First-principles data

HSE06 hybrid DFT run on FeIr₅ in Cm, monoclinic, (010)-oriented surface, 5.4 Å thick (remark: doubtful) finished: electron work function = 4.9 eV
optB88-vdW run on Ag₂AlCu₄ in R3m, rhombohedral, (112̄0)-oriented surface, 4.1 Å thick finished: electron work function = 4.4 eV
DFT (PBEsol) run on SrLaSi4 in I-4m2, (100) surface, 6.6 Å film finished: electron work function = 3.5 eV
DFT (PBEsol) run on HfSi₂Zr in P4/mmm, tetragonal, (110)-oriented surface, 8.0 Å thick finished: electron work function = 4.6 eV
r2SCAN meta-GGA run on Se in Pm-3m, (111) surface, 6.4 Å film (remark: doubtful) finished: electron work function = 5.2 eV; vs measured: Se (phase not stated): work function 5.9 eV (clean surface in vacuum)
HSE12s run on InNb₂Ti₂ in C2/m, monoclinic, (110)-oriented surface, 12.7 Å thick finished: electron work function = 3.6 eV
TM run on Mo₃Nb₂Si₁₀ in Fmmm, orthorhombic, (001)-oriented surface, 11.4 Å thick finished: electron work function = 3.8 eV
r²SCAN-L run on As₂Ca₂Pt in C2/m, monoclinic, (110)-oriented surface, 7.9 Å thick finished: electron work function = 4.0 eV
r²SCAN+rVV10 run on Ag₂La₆Zn in P3̄m1, trigonal, (112̄0)-oriented surface, 10.9 Å thick finished: electron work function = 3.0 eV
HISS run on Hf3MoRu2 in P4/mmm, (110) surface, 11.4 Å film finished: electron work function = 4.4 eV
r2SCAN meta-GGA run on CoPt₅ in Cmmm, orthorhombic, (010)-oriented surface, 17.4 Å thick finished: electron work function = 5.4 eV
DFT (PBEsol) run on AuCaLaPd in F4̄3m, cubic, (110)-oriented surface, 12.7 Å thick finished: electron work function = 2.8 eV